Computed values

A sheet of Ge4STe2Se was studied in DFT (PBEsol), where its calculated band gap equals 0.80 eV.

Within DFT (PBE), a sheet of tungsten telluride WTe2 is found to have a mean in-plane Young's modulus of the sheet of 87.18 N/m.

the aluminum selenide AlSe in C2/m was studied in DFT (LDA), where its hole mass (harmonic mean over directions) equals 0.436 m_e.

Within AM05, the neutral H interstitial in fcc Al (27-atom simulation cell) (remark: doubtful: the k-mesh, or the interpolation on it, may be too coarse) is found to have a density of states within about 0.4 eV of the Fermi level of 0.420 states/eV per atom.

Within DFT (PBE), the (10-10) surface of Zr3CN2 in P-3m1 (11.4-Å-thick slab) is found to have a surface energy of 2.57 J/m².

A neutral Be vacancy defect (3-fold site) in barium beryllium oxide BaBe3O4 in P-62c (supercell size: 64 atoms, reference: pure elements) was studied in DFT (PBE), where its formation energy equals 7.74 eV.

the magnesium cadmium mercury telluride Mg2CdHgTe4 in Pm was studied in DFT (r2SCAN), where its lattice constant a equals 7.521 Å, its lattice constant b equals 4.612 Å and its lattice constant c equals 7.978 Å.

Within HSEsol, SnOS in P2_13 is found to have a calculated smallest direct gap of 1.107 eV.

In experiments on HgTe (F-43m), the electron affinity is 5.5 eV. Within WC, the (10-10) surface of cinnabar HgTe (5.5-Å-thick slab) is found to have an electron affinity of 3.56 eV.

Within DFT (r2SCAN), the (100) surface of LiGaS2 in Pna21 (16.4 Å film) is found to have an ionization potential of 6.31 eV.

RuIr2NiSi8 in Pmmm was studied in PET-OMat-S (machine-learned potential), where its shear modulus (Hill average) equals 37.18 GPa, its Young's modulus (Hill average) equals 104.0 GPa and its highest zone-centre vibration of the computed cell equals 373.7 cm⁻¹.

Within DFT (PBEsol), the yttrium manganese arsenide YMnAs2 in P4/nmm is found to have a net magnetic moment of 0.47 μB per atom.

Within MACE-MPA-0 (machine-learned potential), Al2NP in P3m1 is found to have an elastic constant C44 of 53.89 GPa, a Poisson's ratio (Hill average) of 0.300, a Vickers hardness (empirical estimate) of 8.209 GPa, a longitudinal speed of sound in a polycrystal of 8.395 km/s, a transverse speed of sound in a polycrystal of 4.485 km/s and an elastic Debye temperature of 602.1 K.

Within DFT (r2SCAN), the nickel sulfide Ni3S4 in I4_1/amd is found to have a density of states within about 0.4 eV of the Fermi level of 0.512 states/eV per atom.

The (010) surface of orthorhombic PtSi (3.6-Å-thick slab) was studied in DFT (PBEsol), where its surface energy equals 1.38 J/m².

A neutral Al vacancy defect (next to 1 Al and 3 S) in ordered AlSe0.5S0.5 in P-6m2 (supercell size: 32 atoms, reference: pure elements) was studied in r²SCAN+D3(BJ) (remark: doubtful: it includes the strain energy of another functional's geometry), where its formation energy equals 3.37 eV.

CrNbSe4 in Pmn21 was studied in rev-vdW-DF2, where its density of states within about 0.4 eV of the Fermi level equals 0.451 states/eV per atom, its spin polarisation near the Fermi level equals 9.08 % and its largest spin moment on one atom equals 2.467 μB.

A sheet of CdHfCl6 in R3 (3 layers) was studied in DFT (LDA) (remark: doubtful: the reference from which the result counts may be unsound), where its ionization potential equals 8.14 eV.

Ba4Cl5F3 in Pm was studied in DFT (PBEsol), where its density equals 4.390 g/cm³, its mean distance to the nearest neighbour equals 2.788 Å, its lattice constant a equals 7.413 Å, its lattice constant b equals 4.494 Å, its lattice constant c equals 8.981 Å and its β of the conventional cell equals 97.82 °.

Within DFT (PBE), N substituting for O (3-fold site) in MnSO4 in Cmcm (12.5% N) is found to have a net spin moment of the cell of 9 μB and a largest spin moment on one atom of 4.087 μB.

Within DFT (PBEsol), O-site F in CaCl2-type GeO2 (doped at 1 in 16, biaxially strained by -1% in the (100) plane) is found to have a substitution energy of 1.15 eV.

BaNi2PAs in I4mm was studied in PET-OMat-S (machine-learned potential), where its bulk modulus equals 68 GPa.

The (010) surface of ordered PdGe0.5Si0.5 in Pmc2_1 (18.8-Å-thick slab) was studied in DFT (LDA) (remark: doubtful: it includes the strain energy of another functional's geometry), where its surface energy equals 1.97 J/m².

Within DFT (PBEsol), the neutral Li interstitial in calcium fluoride CaF2 in Fm-3m (24-atom simulation cell, F-rich chemical potentials) (remark: doubtful: it includes the strain energy of another functional's geometry) is found to have a formation energy of 2.51 eV.

Within PW91, Cd2Zn2Se3S in Fmm2 (remark: doubtful: it includes the strain energy of another functional's geometry) is found to have an energy of mixing from CdZnS2 and CdZnSe2 in the P-4m2 structure of 3.801 meV/atom.

Within PBE+D4, the (010) surface of BiSbO4 in Cmmm (14.9-Å-thick slab) (remark: doubtful: it includes the strain energy of another functional's geometry) is found to have a surface energy of 0.53 J/m².

Within DFT (PBE), the cobalt iridium nickel silicide CoIrNi2Si4 in P2_1/m is found to have a density of states within about 0.4 eV of the Fermi level of 0.349 states/eV per atom.

The neutral Li interstitial in Ge2Si in Imma (30-atom simulation cell) was studied in MS2, where its calculated widest gap near the Fermi level equals 0.714 eV and its calculated gap between filled and empty levels equals 0.000 eV.

ordered Mg0.5Zn0.5O in R-3m was studied in PW91, where its formation energy equals -2.16 eV per atom.

Neutral Ga on the P site (site 2 of 3) in ordered GaAs0.5P0.5 in P3m1 (supercell size: 36 atoms, reference: pure elements) was studied in SevenNet-0 (machine-learned potential), where its formation energy equals 1.39 eV.

GeBi2Se2Te2 in R3m was studied in LAK (remark: doubtful: it includes the strain energy of another functional's geometry), where its formation energy equals -0.09 eV per atom.

Within MACE-MPA-0+D3(BJ) (machine-learned potential), a neutral Se vacancy (site 3 of 7) in Mo4Se7Te in P3m1 (48-atom cell, from the pure elements) is found to have a formation energy of 3.04 eV.